DFT results

Compound, Space group, Case, Theory, Result
cubic BAs, "F4̄3m, #216", "carbon–hydrogen complex (C_As–Hᵢ), defect charge 0, point group C3v", HSE06 at r2SCAN's lattice, length of the H–C bond at the defect center in a supercell of 64 lattice sites with single-k-point sampling 1.223 Å
3C-SiC, "F4̄3m, #216", "boron–hydrogen complex (B_Si–Hᵢ), 3C, charge state 0, point group C3v", RPBE at r2SCAN's lattice, bond length r(H–C) in the defect centre 1.094 Å; bond length r(B–H) in the defect centre 1.548 Å